* Pt2 S3 Se3 Sn1, neutral Se vacancy (site 3 of 3) in a sheet, cell size N_atoms = 27: GGA-PBEsol ionization potential 5.32 eV
* (1 0 0)-oriented MnP-type WP surface [Pnma, #62], slab thickness = 8.5 Å: r²SCAN work function 5.00 eV
* (1 0 0)-oriented Ba1 O4 Sr1 Ti1 surface [I4mm, #107], slab thickness = 7.9 Å: GGA-PBE (remark: doubtful: it includes the strain energy of another functional's geometry) surface energy 0.80 J/m²
* (112̄0)-oriented Ag1 Au3 In1 surface [P3m1, #156], slab thickness = 4.6 Å: LDA (remark: doubtful) density of states within about 0.2 eV of the Fermi level 0.273 states/eV per atom
* Se1 Ta2 [P4/nmm, #129]: r²SCAN+D3(BJ) density of states within about 0.4 eV of the Fermi level 0.511 states/eV per atom
* Ge2 N4 Si1 [I4̄2d, #122], vanadium substituting for Si, on 1 of 4 sublattice sites: GGA-PBE net spin moment of the cell 0.999 μB, largest spin moment on one atom 0.898 μB
* ScInSiGeO7 [P1]: GGA-PBE formation energy -2.36 eV per atom
* Si2 Ta1 Ti1 [Cmmm, #65]: WC (remark: doubtful) mean Fermi velocity 4.428 10⁵ m/s